DFT results

Compound & System & Method & Remark & Total electron impact ionisation cross-section at 70 eV [Å²] & Total electron impact ionisation cross-section at 100 eV [Å²] & Total electron impact ionisation cross-section at 200 eV [Å²] & Total electron impact ionisation cross-section at 500 eV [Å²] & Total electron impact ionisation cross-section at 1000 eV [Å²] \\
\hline
gaseous Pd(CO)4 & name: tetracarbonylpalladium & binary-encounter-Bethe (BEB) theory on Hartree-Fock orbitals with an ωB97M-V threshold & not checked against measurements; Hartree-Fock's electronic state may differ from DFT's & 15.4 & 15.8 & 13.7 & 8.61 & 5.38 \\
gaseous AuMe(PH3) & name: methyl(phosphine)gold & binary-encounter-Bethe (BEB) theory on Hartree-Fock orbitals with an ωB97M-V threshold & not checked against measurements; Hartree-Fock's electronic state may differ from DFT's & 13.7 & 13.2 & 10.5 & 6.19 & 3.76 \\
gaseous CBrI3 & name: bromotriiodomethane & binary-encounter-Bethe (BEB) theory on Hartree-Fock orbitals with an ωB97M-V threshold & not checked against measurements & 20.5 & 18.9 & 13.8 & 7.63 & 4.51 \\
gaseous WClBr4 & name: tetrabromochlorotungsten & binary-encounter-Bethe (BEB) theory on Hartree-Fock orbitals with an ωB97M-V threshold & not checked against measurements; its ionization threshold is unsure; Hartree-Fock's electronic state may differ from DFT's & 22.3 & 21.1 & 16.1 & 9.12 & 5.46 \\
gaseous MoO2(NMe2)2 & name: bis(dimethylamido)dioxomolybdenum & binary-encounter-Bethe (BEB) theory on Hartree-Fock orbitals with an ωB97M-V threshold & not checked against measurements; Hartree-Fock's electronic state may differ from DFT's & 20.7 & 20.8 & 17.1 & 10.4 & 6.37 \\
gaseous GaH(NH2)2 & name: diamidohydridogallium & binary-encounter-Bethe (BEB) theory on Hartree-Fock orbitals with an ωB97M-V threshold & not checked against measurements & 8.38 & 8.28 & 6.84 & 4.26 & 2.69 \\
gaseous Ag(OH) & name: hydroxosilver & binary-encounter-Bethe (BEB) theory on Hartree-Fock orbitals with an ωB97M-V threshold & not checked against measurements; Hartree-Fock's electronic state may differ from DFT's & 7.30 & 7.40 & 6.36 & 4.03 & 2.52 \\
gaseous Se(SH)2 & name: bis(sulfanyl)selenium & binary-encounter-Bethe (BEB) theory on Hartree-Fock orbitals with an ωB97M-V threshold & not checked against measurements & 12.0 & 11.1 & 8.24 & 4.58 & 2.71 \\
gaseous TeH(NCO) & name: hydrido(isocyanato)tellurium & binary-encounter-Bethe (BEB) theory on Hartree-Fock orbitals with an ωB97M-V threshold & not checked against measurements & 8.97 & 8.71 & 6.92 & 4.07 & 2.47 \\
gaseous SiFClI & name: chlorofluoroiodosilyl radical & binary-encounter-Bethe (BEB) theory on Hartree-Fock orbitals with an ωB97M-V threshold & not checked against measurements & 11.3 & 10.8 & 8.29 & 4.78 & 2.88 \\
gaseous WClBr2 & name: dibromochlorotungsten & binary-encounter-Bethe (BEB) theory on Hartree-Fock orbitals with an ωB97M-V threshold & not checked against measurements; Hartree-Fock's electronic state may differ from DFT's & 15.0 & 14.3 & 11.0 & 6.29 & 3.77 \\
gaseous AgCl(CNMe) & name: chloro(methyl isocyanide)silver & binary-encounter-Bethe (BEB) theory on Hartree-Fock orbitals with an ωB97M-V threshold & not checked against measurements; Hartree-Fock's electronic state may differ from DFT's & 14.4 & 14.2 & 11.5 & 6.97 & 4.28 \\
gaseous SnCl2(NH2) & name: amidodichlorotin & binary-encounter-Bethe (BEB) theory on Hartree-Fock orbitals with an ωB97M-V threshold & not checked against measurements & 12.2 & 11.7 & 8.99 & 5.14 & 3.08 \\
gaseous InCl2(PH3) & name: dichloro(phosphine)indium & binary-encounter-Bethe (BEB) theory on Hartree-Fock orbitals with an ωB97M-V threshold & not checked against measurements & 14.8 & 14.2 & 11.1 & 6.47 & 3.93 \\
gaseous WF & name: tungsten monofluoride & binary-encounter-Bethe (BEB) theory on Hartree-Fock orbitals with an ωB97M-V threshold & not checked against measurements; its ionization threshold is unsure; Hartree-Fock's electronic state may differ from DFT's & 6.64 & 6.48 & 5.28 & 3.21 & 1.98 \\
gaseous SnMeI3 & name: triiodo(methyl)tin & binary-encounter-Bethe (BEB) theory on Hartree-Fock orbitals with an ωB97M-V threshold & not checked against measurements & 21.3 & 19.5 & 14.2 & 7.80 & 4.60 \\
gaseous Ge(SH)4 & name: tetrakis(sulfanyl)germane & binary-encounter-Bethe (BEB) theory on Hartree-Fock orbitals with an ωB97M-V threshold & not checked against measurements & 18.3 & 17.1 & 12.7 & 7.09 & 4.21 \\
gaseous MoCl2(CO)3 & name: tricarbonyldichloromolybdenum & binary-encounter-Bethe (BEB) theory on Hartree-Fock orbitals with an ωB97M-V threshold & not checked against measurements; Hartree-Fock's electronic state may differ from DFT's; a ground state's spin is unsure & 17.5 & 17.5 & 14.4 & 8.76 & 5.38 \\
gaseous Zn(CF3) & name: (trifluoromethyl)zinc & binary-encounter-Bethe (BEB) theory on Hartree-Fock orbitals with an ωB97M-V threshold & not checked against measurements & 6.72 & 7.14 & 6.63 & 4.56 & 2.99 \\
gaseous ReF2 & name: rhenium difluoride & binary-encounter-Bethe (BEB) theory on Hartree-Fock orbitals with an ωB97M-V threshold & not checked against measurements; Hartree-Fock's electronic state may differ from DFT's & 6.43 & 6.65 & 5.86 & 3.76 & 2.37 \\
gaseous CuCl(NH2) & name: amidochlorocopper & binary-encounter-Bethe (BEB) theory on Hartree-Fock orbitals with an ωB97M-V threshold & not checked against measurements; its ionization threshold is unsure; Hartree-Fock's electronic state may differ from DFT's & 8.45 & 8.56 & 7.44 & 4.86 & 3.11 \\
gaseous Rh(CO)(NO) & name: carbonyl(nitrosyl)rhodium & binary-encounter-Bethe (BEB) theory on Hartree-Fock orbitals with an ωB97M-V threshold & not checked against measurements; its ionization threshold is unsure; Hartree-Fock's electronic state may differ from DFT's & 10.7 & 10.9 & 9.32 & 5.83 & 3.63 \\
gaseous TeCl3 & name: tellurium trichloride & binary-encounter-Bethe (BEB) theory on Hartree-Fock orbitals with an ωB97M-V threshold & not checked against measurements & 13.6 & 12.9 & 9.81 & 5.56 & 3.32 \\
gaseous InMe2(vinyl) & name: dimethyl(vinyl)indium & binary-encounter-Bethe (BEB) theory on Hartree-Fock orbitals with an ωB97M-V threshold & not checked against measurements & 15.2 & 14.8 & 11.8 & 7.01 & 4.29 \\
gaseous GaMe2(SH) & name: dimethyl(sulfanyl)gallium & binary-encounter-Bethe (BEB) theory on Hartree-Fock orbitals with an ωB97M-V threshold & not checked against measurements & 12.8 & 12.3 & 9.68 & 5.76 & 3.55 \\
gaseous AlMe3(thf) & name: trimethyl(tetrahydrofuran)aluminium & binary-encounter-Bethe (BEB) theory on Hartree-Fock orbitals with an ωB97M-V threshold & not checked against measurements & 23.6 & 22.9 & 18.0 & 10.5 & 6.35 \\
gaseous SiMe2I2 & name: diiododimethylsilane & binary-encounter-Bethe (BEB) theory on Hartree-Fock orbitals with an ωB97M-V threshold & not checked against measurements & 18.8 & 17.5 & 13.0 & 7.23 & 4.29 \\
gaseous PtS2 & name: platinum disulfide & binary-encounter-Bethe (BEB) theory on Hartree-Fock orbitals with an ωB97M-V threshold & not checked against measurements; its ionization threshold is unsure; Hartree-Fock's electronic state may differ from DFT's; spin-contaminated & 12.1 & 11.7 & 9.19 & 5.39 & 3.26 \\
gaseous HNEt2 & name: diethylamine & binary-encounter-Bethe (BEB) theory on Hartree-Fock orbitals with an ωB97M-V threshold & not checked against measurements & 13.3 & 13.0 & 10.4 & 6.10 & 3.70 \\
gaseous Zr(OMe)3(SMe) & name: (methanethiolato)trimethoxozirconium & binary-encounter-Bethe (BEB) theory on Hartree-Fock orbitals with an ωB97M-V threshold & not checked against measurements; Hartree-Fock's electronic state may differ from DFT's & 23.1 & 22.8 & 18.4 & 11.0 & 6.71 \\
gaseous Nb(NtBu)Cl3 & name: (tert-butylimido)trichloroniobium & binary-encounter-Bethe (BEB) theory on Hartree-Fock orbitals with an ωB97M-V threshold & not checked against measurements; Hartree-Fock's electronic state may differ from DFT's & 24.6 & 24.0 & 19.1 & 11.2 & 6.76 \\
gaseous AsH2(NHtBu) & name: (tert-butylamino)arsine & binary-encounter-Bethe (BEB) theory on Hartree-Fock orbitals with an ωB97M-V threshold & not checked against measurements & 17.4 & 16.8 & 13.1 & 7.60 & 4.58 \\